DFT results

IrNiGeSi (Pmm2), (110) surface, 6.8 Å film by PBEsol -> surface energy σ 1.18 J m-2
MgZnO₂ (#156), (112̄0)-oriented surface, 8.2-Å-thick slab by PET-MAD-S 1.6+D3(BJ) (machine-learned potential) -> surface energy σ 1.57 J m-2
NiAs-type PtBi (#194), (112̄0)-oriented surface, 4.4-Å-thick slab by PBEsol -> surface energy σ 0.54 J m-2
CsCl-type LaHg (#221), (1 1 0)-oriented surface, 13.8-Å-thick slab by r2SCAN (remark: doubtful: it includes the strain energy of another functional's geometry) -> surface energy σ 0.76 J m-2
CoAl3 (R-3m), (11-20) surface, 7.0 Å film by PET-OMat-S (machine-learned potential) -> surface energy σ 1.35 J m-2
Fe (#225), (1 1 1)-oriented surface, 3.9-Å-thick slab by PBEsol (remark: doubtful) -> surface energy σ 2.90 J m-2; vs measured: Fe (Im-3m): mean surface energy 2.1 J/m² (generally measured just below the melting point)
YSc₄N₅ (#87), (0 0 1)-oriented surface, 4.6-Å-thick slab by r2SCAN -> surface energy σ 1.19 J m-2
rock-salt NaF, (0 0 1)-oriented surface, 7.0-Å-thick slab by PBE -> surface energy σ 0.26 J m-2